First-principles data

r2SCAN+rVV10 run on tetragonal RbK3In4Pb2Sn2 [I4mm] finished: alloy formation enthalpy from the P4mm parent compounds Rb2In2PbSn and K2In2PbSn = 1.638 meV atom⁻¹
HSE06 run on tetragonal KRb3In4Pb2Sn2 [I4mm] finished: alloy formation enthalpy from the P4mm parent compounds Rb2In2PbSn and K2In2PbSn = 1.045 meV atom⁻¹